Sr3CaCuAgSb2 (Pmm2, No. 25), 1/1 superlattice; DFT (PBEsol); volume per atom: 28.4 Å3/atom
TiCo2AsP (P3m1, No. 156), 1/1 superlattice; hybrid DFT (HSE06) (remark: doubtful: the average over energy may be far from the value at the Fermi level itself, and can even change the other way); electronic DOS in a window of about ±0.4 eV centered on the Fermi energy: 0.422 states/eV per atom